First-principles data

Ag3Cu3Sn2 (Pmm2, orthorhombic), biaxially strained by -3% in the (001) plane / DFT (PBEsol) / theoretical band gap 0.00 eV
Zr2TaC (P63/mmc, hexagonal) / DFT-LDA / near-Fermi-level density of states (DOS, window half-width ≈ 0.2 eV) 0.914 states/eV per atom
Zr3InN4 (Pm-3m, cubic) / SevenNet-0 (machine-learned potential) / Hill shear modulus 87.87 GPa / modulus of elasticity (Hill average) 235.5 GPa / elastic constant C11 437.1 GPa / elastic constant C12 149.4 GPa / elastic constant C44 62.45 GPa
W3MoS8 (Imm2, orthorhombic), +4.5% shear deformation between [001] and [010] / GFN1-xTB (tight binding) / total energy per atom referenced to zero strain 1.108 meV per atom / shearing stress (τ) 0.408 GPa
WTe2, two-dimensional crystal / PBE0@PBE / theoretical band gap 2.04 eV
YCr2Fe10 (Immm, orthorhombic) / DFT (PBE) / net magnetic moment μ 1.33 μB/atom [experimental value: YCr2Fe10 (ThMn12 type, I4/mmm): saturation moment per atom 1.282 μB (4.2 K)]
CdZnSeTe (P3m1, trigonal), +1.6% [11-20] uniaxial strain / DFT (PBEsol) / softest optical mode frequency at q = 0 (negative if unstable) 33.30 cm-1
CuAlSSe (Cc, monoclinic) / DFT (PBE) / mean atomic volume 20.5 Å3/atom